crystal & case & theory & remark & E$_{seg}$ relative to a substitutional site in bulk Ru (negative if bound) [eV] \\
\hline
Ti at the (21-31) twin boundary in hcp Ru & substituting on the most open Ru site, one solute atom per 0.93 nm² & r2SCAN meta-GGA & this method missed its lab check & -0.50 \\